Computed values

Hf2SnPb3O9 (space group P4/mmm) was studied in r2SCAN meta-GGA (remark: doubtful: it includes the strain energy of another functional's geometry), where its enthalpy of formation equals -2.42 eV per atom.
PbSnSTe (space group R3m) was studied in GGA-PBEsol, where its enthalpy of formation equals -0.25 eV per atom.
Within PET-OMAD-S+D3(BJ) (machine-learned potential), Y2Ga3Al2N7 (space group R3m) is found to have an enthalpy of formation of -0.97 eV per atom.
Within r2SCAN+D3(BJ), ReWS2Te2 (space group P-6m2) (remark: doubtful: it includes the strain energy of another functional's geometry) is found to have an enthalpy of formation of -0.21 eV per atom.
Within rev-vdW-DF2, MoNbSe4 (space group P2_1/m) (remark: doubtful: it includes the strain energy of another functional's geometry) is found to have an enthalpy of formation of -0.68 eV per atom.
Within MACE-MPA-0 (machine-learned potential), VZrHfN3 (space group I4mm) is found to have an enthalpy of formation of -1.50 eV per atom.
In experiments on CaSi2 (C12, R-3m), the formation enthalpy is -151 kJ/mol, or -0.522 eV/atom (298 K). 3R-CaSi2 (space group R-3m) (started as R-3m (form 1)) was studied in GGA-PBEsol, where its enthalpy of formation equals -0.41 eV per atom.
GeGa4Te7 (space group P-3m1) was studied in DFT-LDA (remark: doubtful: it includes the strain energy of another functional's geometry), where its enthalpy of formation equals -0.15 eV per atom.
Ga4P2AsSb (space group Cm) was studied in MACE-MPA-0 (machine-learned potential), where its enthalpy of formation equals -0.30 eV per atom.
ordered Ta0.2Nb0.8N (space group R-3m) was studied in r2SCAN meta-GGA (remark: doubtful: it includes the strain energy of another functional's geometry), where its enthalpy of formation equals -1.08 eV per atom.
Within SevenNet-l3i5+D3(BJ) (machine-learned potential), LiAu2SbI6 (space group P4/m) (remark: doubtful: it relaxed to a cell whose proportions differ from the given one's by over 8%) is found to have an enthalpy of formation of -0.27 eV per atom.
Within GGA-PBE, Al2ScLuO6 (space group R3) (remark: doubtful: it includes the strain energy of another functional's geometry) is found to have an enthalpy of formation of -3.18 eV per atom.
Within GGA-PBE, Nb6CN2 (space group P312) (remark: doubtful: it includes the strain energy of another functional's geometry) is found to have an enthalpy of formation of -0.80 eV per atom.
Within GGA-PBE, Al8Ga2V2Sm (space group Cmcm) is found to have an enthalpy of formation of -0.20 eV per atom.
MgNa2Si2O6 (space group R-3) was studied in PBE+D4 (remark: doubtful: it includes the strain energy of another functional's geometry), where its enthalpy of formation equals -2.40 eV per atom.
MgCd2ZnS4 (space group Cm) was studied in MACE-MPA-0+D3(BJ) (machine-learned potential), where its enthalpy of formation equals -0.92 eV per atom.